Task: estimate the r²SCANh result for Ba3Nb5O14N (Cm).
Answer: energy of formation -2.98 eV/atom

Task: estimate the DFT-r2SCAN result for CuBe (P63/mmc).
Answer: energy of formation -0.06 eV/atom

Q: What does DFT-HSE06 give for Rb4Zn9Sb14 (P23)?
A: The energy of formation is -0.23 eV/atom.

Task: estimate the DFT-r2SCAN result for MnSn2Sb3Te2 (R-3m).
Answer: energy of formation -0.14 eV/atom

Task: estimate the DFT-r2SCAN result for ScTaIr2Sb2 (I-42d).
Answer: energy of formation -0.91 eV/atom

Q: What does HSE06+D3 give for AgAlGe2P4 (I-4)?
A: The energy of formation is -0.17 eV/atom.

Task: estimate the DFT-r2SCAN result for TcOs2Al3Ge2 (P4/mmm).
Answer: energy of formation -0.43 eV/atom

Q: What does r²SCAN+rVV10 give for MgInAlS4 (Imma)?
A: The energy of formation is -1.20 eV/atom.